DFT results

monoclinic P21/c Hf<sub>0.5</sub>Zr<sub>0.5</sub>O<sub>2</sub> doped with 6.25% Ti on the cation sites, +1% biaxial strain relative to the polar phase's (111) plane, lowest-energy orientation for this phase, one Hf<sub>15</sub>Zr<sub>15</sub>Ti<sub>2</sub>O<sub>64</sub> SQS cell | GGA-PBEsol (remark: not checked against measurements) | mean static dielectric constant at fixed strain: 22.0 | static ε^S<sub>33</sub> in the film frame, long axis at ~55° and twofold axis at ~55° to the film normal, normal within the obtuse monoclinic angle: 23.5 | average high-frequency dielectric constant ε<sub>∞</sub>: 5.47 | smallest principal component of the clamped static dielectric tensor: 18.1 | intermediate principal static dielectric constant (strain-clamped): 23.4 | maximum principal value of the clamped static dielectric tensor (constant strain): 24.6
P21/c-phase Hf<sub>0.5</sub>Zr<sub>0.5</sub>O<sub>2</sub> with an uncompensated oxygen-vacancy concentration of 1.56% of oxygen sites, +2% biaxial strain relative to the polar phase's (001) plane, lowest-energy orientation for this phase, one Hf<sub>16</sub>Zr<sub>16</sub>O<sub>63</sub> SQS cell | LDA (remark: not checked against measurements) | mean static dielectric constant at fixed strain: 18.3 | clamped out-of-plane static permittivity, with the long and twofold axes both in the film plane: 21.2 | average high-frequency dielectric constant ε<sub>∞</sub>: 5.31 | smallest principal component of the clamped static dielectric tensor: 15.3 | intermediate principal static dielectric constant (strain-clamped): 18.5 | maximum principal value of the clamped static dielectric tensor (constant strain): 21.2
chromium-doped tetragonal Hf<sub>0.5</sub>Zr<sub>0.5</sub>O<sub>2</sub> (space group P42/nmc) with Cr on 6.25% of its cation sites and compensating vacancies on 1.56% of its O sites, σ = 0, single SQS configuration, Hf<sub>15</sub>Zr<sub>15</sub>Cr<sub>2</sub>O<sub>63</sub> | r²SCAN (remark: the same calculation in r2SCAN+rVV10 missed its lab check; the tetragonal cell is distorted, and is tetragonal only on average) | mean static dielectric constant at fixed strain: 36.2 | smallest principal component of the clamped static dielectric tensor: 19.6 | intermediate principal static dielectric constant (strain-clamped): 38.9 | maximum principal value of the clamped static dielectric tensor (constant strain): 50.0
scandium-doped tetragonal Hf<sub>0.5</sub>Zr<sub>0.5</sub>O<sub>2</sub> (space group P42/nmc) with Sc on 6.25% of its cation sites and compensating vacancies on 1.56% of its O sites, -1% biaxial strain relative to the polar phase's (111) plane, lowest-energy orientation for this phase, one Hf<sub>15</sub>Zr<sub>15</sub>Sc<sub>2</sub>O<sub>63</sub> SQS cell | r²SCAN (remark: the same calculation in r2SCAN+rVV10 missed its lab check; the tetragonal cell is distorted, and is tetragonal only on average) | mean static dielectric constant at fixed strain: 50.9 | clamped static out-of-plane κ for a fourfold axis about 55° to the film normal: 65.8 | smallest principal component of the clamped static dielectric tensor: 19.6 | intermediate principal static dielectric constant (strain-clamped): 48.8 | maximum principal value of the clamped static dielectric tensor (constant strain): 84.5
polar orthorhombic (Pca21) ZrO2 with Al on 12.5% of the cation sites and Ta on 12.5% of the cation sites, stress-free, one quasi-random Zr24Al4Ta4O64 cell | r²SCAN | mean static dielectric constant at fixed strain: 29.5 | static relative permittivity ε<sub>r</sub> along the long axis a at constant strain: 20.0 | low-frequency dielectric constant along [010], clamped cell: 33.6 | static dielectric constant along the polar c axis at fixed strain: 35.1
rutile modification of TiO<sub>2</sub>, (100) film clamped to the lattice of RhO2, space group Pnn2, the ideal rutile cell's axes, single domain at 0 K and fixed strain | GGA-PBEsol (remark: the same calculation in r2SCAN+rVV10 missed its lab check; the cell is polar, so this may be a frozen ferroelectric's response; undoped rutile TiO2 comes out much too soft) | mean static relative permittivity: 93.6 | static relative permittivity along the film normal: 114 | static dielectric constant ε<sub>0</sub> in the a direction: 114 | static dielectric constant along b: 95.9 | zero-frequency relative permittivity for E ∥ c: 71.3
Pca2₁ HfO<sub>2</sub> with 6.25% Sr on cation sites, compensated by vacancies on 3.12% of O sites, film orientation (001), 0% biaxial strain, Hf<sub>30</sub>Sr<sub>2</sub>O<sub>62</sub> simulation cell, one quasi-random structure | GGA-PBEsol (remark: not checked against measurements) | mean static dielectric constant at fixed strain: 22.5 | static dielectric constant perpendicular to the film plane at constant strain: 23.5 | average high-frequency dielectric constant ε<sub>∞</sub>: 5.02 | static relative permittivity ε<sub>r</sub> along the long axis a at constant strain: 20.7 | low-frequency dielectric constant along [010], clamped cell: 23.3 | static dielectric constant along the polar c axis at fixed strain: 23.5
erbium-doped tetragonal Hf<sub>0.5</sub>Zr<sub>0.5</sub>O<sub>2</sub> (space group P42/nmc) with Er on 6.25% of its cation sites and compensating vacancies on 1.56% of its O sites, -2% biaxial strain relative to the polar phase's (001) plane, lowest-energy orientation for this phase, one Hf<sub>15</sub>Zr<sub>15</sub>Er<sub>2</sub>O<sub>63</sub> SQS cell | r²SCAN+rVV10 (remark: this method missed its lab check) | mean static dielectric constant at fixed strain: 36.0 | static ε<sub>zz</sub> at fixed strain, z along the film normal and the fourfold axis normal to z: 45.0 | smallest principal component of the clamped static dielectric tensor: 20.5 | intermediate principal static dielectric constant (strain-clamped): 41.5 | maximum principal value of the clamped static dielectric tensor (constant strain): 46.2
tetragonal ZrO<sub>2</sub>:Ti (P42/nmc, Ti at 12.5% of cations), +2% biaxial strain relative to the polar phase's (001) plane, lowest-energy orientation for this phase, one Zr<sub>28</sub>Ti<sub>4</sub>O<sub>64</sub> SQS cell | LDA (remark: the same calculation in r2SCAN+rVV10 missed its lab check; the tetragonal cell is distorted, and is tetragonal only on average) | mean static dielectric constant at fixed strain: 37.3 | static ε<sub>zz</sub> at fixed strain, z along the film normal and the fourfold axis normal to z: 43.9 | smallest principal component of the clamped static dielectric tensor: 20.5 | intermediate principal static dielectric constant (strain-clamped): 41.4 | maximum principal value of the clamped static dielectric tensor (constant strain): 49.9
tetragonal (P42/nmc) HfO2 with Y on 12.5% of the cation sites and compensating vacancies on 3.12% of the O sites, clamped to the polar phase's (111) plane at 0% biaxial strain, in its own lowest orientation, one quasi-random Hf28Y4O62 cell | r²SCAN (remark: the same calculation in r2SCAN+rVV10 missed its lab check; the tetragonal cell is distorted, and is tetragonal only on average) | mean static dielectric constant at fixed strain: 32.0 | clamped static out-of-plane κ for a fourfold axis about 55° to the film normal: 26.9 | smallest principal component of the clamped static dielectric tensor: 26.4 | intermediate principal static dielectric constant (strain-clamped): 28.4 | maximum principal value of the clamped static dielectric tensor (constant strain): 41.3
magnesium-doped tetragonal ZrO<sub>2</sub> (space group P42/nmc) with Mg on 3.12% of its cation sites and compensating vacancies on 1.56% of its O sites, σ = 0, single SQS configuration, Zr<sub>31</sub>MgO<sub>63</sub> | LDA (remark: the same calculation in r2SCAN+rVV10 missed its lab check) | mean static dielectric constant at fixed strain: 39.0 | smallest principal component of the clamped static dielectric tensor: 21.1 | intermediate principal static dielectric constant (strain-clamped): 47.5 | maximum principal value of the clamped static dielectric tensor (constant strain): 48.5
Pca2₁ Hf<sub>0.5</sub>Zr<sub>0.5</sub>O<sub>2</sub> with 6.25% Lu on cation sites, compensated by vacancies on 1.56% of O sites, film orientation (111), 0% biaxial strain, Hf<sub>15</sub>Zr<sub>15</sub>Lu<sub>2</sub>O<sub>63</sub> simulation cell, one quasi-random structure | r²SCAN+rVV10 (remark: not checked against measurements) | mean static dielectric constant at fixed strain: 22.6 | static dielectric constant perpendicular to the film plane at constant strain: 22.3 | average high-frequency dielectric constant ε<sub>∞</sub>: 4.83 | static relative permittivity ε<sub>r</sub> along the long axis a at constant strain: 19.7 | low-frequency dielectric constant along [010], clamped cell: 23.9 | static dielectric constant along the polar c axis at fixed strain: 24.2